Ca-Cu-Sn compound CaCu2Sn2 (space group C2/m, No. 12) | DFT-r2SCAN | calcium 3d density of states at the Fermi energy per eV per calcium atom 0.30 | copper 3d density of states at the Fermi energy per eV per copper atom 0.093 | tin 5s density of states at the Fermi energy per eV per tin atom 0.043 | tin 5p density of states at the Fermi energy per eV per tin atom 0.45
Ca-Pt-Zn-Sn compound Ca2Pt2ZnSn3 (space group Cm, No. 8) | DFT-r2SCAN (remark: metallic, and in good metals electrons carry most of the heat) | ratio of bulk to shear moduli (K/G) 1.98 | longitudinal elastic wave velocity (v_l) 3.80 km s⁻¹ | shear-wave speed c_s 2.09 km s⁻¹ | average sound speed v_avg 2.33 km s⁻¹ | T_D 248 K | minimum lattice thermal conductivity 0.57 W/m·K
VOI (space group Pmmn) | r2SCAN+U+rVV10 | b-axis hole effective mass 0.38 m_e | m_h* (∥ a) 0.97 m_e
La-Pd-Al compound La4PdAl (space group P2_1/m, No. 11) | DFT-r2SCAN | ħω_p 2.43 eV | Fermi velocity v_F (rms) 2.54 ×10⁵ m/s | electrical resistivity times electron MFP 23.5 ×10⁻¹⁶ Ω m² | minimum unscreened plasma frequency 2.19 eV | maximum plasma frequency 2.63 eV | resistivity × MFP along the best axis 21.8 ×10⁻¹⁶ Ω m²
strontium gallium neptunium oxide SrGaNpO6 (space group P-31c, No. 163) | DFT-r2SCAN | mean atomic volume 14.6 Å³/atom
SrCaAu2Sb2 (space group P-3m1) | r2SCAN+rVV10 | V_zz(Sr) 0.57 ×10²¹ V/m² | EFG asymmetry parameter η at the Sr site 0.00 | magnitude of C_Q(Sr) 4.22 MHz | highest nuclear quadrupole resonance frequency of strontium 0.704 MHz | V_zz(Ca) 0.21 ×10²¹ V/m² | EFG asymmetry parameter η at the Ca site 0.00
Pb(BF4)Br (space group C2/m) | r2SCAN shifted to the HSE06 gap with spin–orbit coupling | direct absorption edge (α = 1 μm⁻¹) 4.32 eV | theoretical onset energy in excess of the band gap E_g 0.15 eV | direct absorption edge (α = 10 μm⁻¹) 4.59 eV | direct-transition absorption coefficient α(589 nm) 0.00 per μm | ideal solar cell efficiency η (thickness L = 0.5 μm, direct absorption) 0.0 %
Y-Co-Ru compound Y2Co3Ru (space group R-3m, No. 166) | DFT-r2SCAN | V_zz(Ru) -3.65 ×10²¹ V/m² | EFG asymmetry parameter η at the Ru site 0.00 | magnitude of C_Q(Ru) 40.6 MHz | highest nuclear quadrupole resonance frequency of ruthenium 12.2 MHz